orthorhombic Ta₂Nb₂C₂TeS [#25], +1% uniaxial strain along [010] by RPBE => average DOS within approximately ±0.2 eV of the Fermi level 0.431 states/eV per atom, σ (uniaxial, tension positive) 2.835 GPa